Computed values

According to LDA+U, BiFeO3 (P4mm, tetragonal) (+1.6% biaxial strain in the (001) plane, other dimensions held) has a magnetic moment per atom of 0.00 μB/atom. Measurements on BiFeO3 (perovskite) find a saturation moment per atom of 0.01 μB (in a saturating field, 5 K, weak ferromagnetism of canted antiferromagnet, epitaxial film, SQUID magnetometry).